First-principles data

| Compound | Space group | System | Method | Calculated band gap [eV] |
|---|---|---|---|---|
| InAlSb2 | P-4m2 | +1.6% biaxial strain in the (001) plane, other dimensions held | LDA | 0.16 |